DFT results

We ran r2SCAN+D3(BJ)-ATM on rock-salt zirconium carbide and found that its DOS near E$_{F}$ (about ±0.4 eV) is 0.135 states/eV per atom, its modulus of rigidity (Hill average) is 174.8 GPa, its E$_{VRH}$ is 420.2 GPa, its elastic constant C$_{11}$ is 483.8 GPa, its elastic constant C$_{12}$ is 110.3 GPa and its elastic constant C$_{44}$ is 167.3 GPa. Experiment gives it a shear modulus of 170 GPa (cubic, polycrystal, 293 K), a Young's modulus of 390 GPa (293 K), a C11 of 472 GPa (single crystal, 298 K, carbon-deficient, ZrC0.89 to ZrC0.94), a C12 of 99 GPa (rock salt, single crystal) and a C44 of 159.3 GPa (cubic, single crystal, 298 K).

We ran DFT (PBEsol) on the cubic potassium hexafluorosilicate (110) surface (8.6 Å film) and found that its electron affinity χ is 1.48 eV.

When the 2H-gallium phosphide (10$\bar{1}$0) surface (6.7 Å film) is calculated with HSE06@PBE, the ionisation energy is 5.78 eV. Experiment gives GaP (F-43m) an ionisation energy of 6.01 eV.

We ran DFT (PBEsol) on the rock-salt indium nitride (001) surface (Fm$\bar{3}$m) (9.3 Å film) and found that its work function is 4.31 eV.